First-principles data

Task: estimate the PBE result for MgZnSSe in #156 (under biaxial strain of +1.5% in the (0001) plane).
Answer: volume 24 Å³/atom

Task: estimate the PBE result for BiFe2AlO6 in R3.
Answer: hole mass (harmonic mean over directions) 1.565 m_e and largest spin moment on one atom 3.490 μB

Q: What does PBEsol give for Sr$_4$Bi$_3$ in #220 (under uniaxial strain of +2.4% in the [111] direction, other dimensions fixed)?
A: The energy relative to the unstrained cell is 2.375 meV/atom and the uniaxial stress, positive in tension is 1.055 GPa.

Task: estimate the PBE result for Cr$_2$SbBi in #187.
Answer: formation energy 0.3 eV/atom

Q: What does PW91 give for Mg4CdPdAs4 in Pm?
A: The density of states within about 0.2 eV of the Fermi level is 0.298 states/eV per atom.

Q: What does PBE give for Na$_4$AuCuP$_2$ in #12?
A: The volume is 21 Å³/atom.

Q: What does r2SCAN give for Ag2In3 in C2/m (at 0.5 GPa)?
A: The volume is 22 Å³/atom.

Task: estimate the HSE03 result for Ga$_2$AsSb in #160 (fixed In$_2$AsSb cell).
Answer: calculated band gap 0.0 eV
Experimentally, unstrained GaAs0.5Sb0.5 (alloy, F-43m) has a band gap of 0.81 eV.

Q: What does PBEsol give for TaVSe$_5$ in #107?
A: The density of states within about 0.2 eV of the Fermi level is 0.661 states/eV per atom, the spin polarisation near the Fermi level is 2.80 % and the largest spin moment on one atom is 0.092 μB.

Task: estimate the PET-OMat-S (machine-learned potential) result for Ge4SnC3 in P3m1 (+1.5% biaxial strain in the (0001) plane, other dimensions held).
Answer: energy relative to the unstrained cell 4.618 meV/atom and mean in-plane stress, positive in tension 2.930 GPa

Q: What does PBEsol give for GeAl$_2$SnO$_6$ in #146?
A: The mean electron effective mass is 0.66 m_e.

Task: estimate the LDA result for Pb$_2$ZrTiO$_6$ in #38.
Answer: hole mass (harmonic mean over directions) 0.529 m_e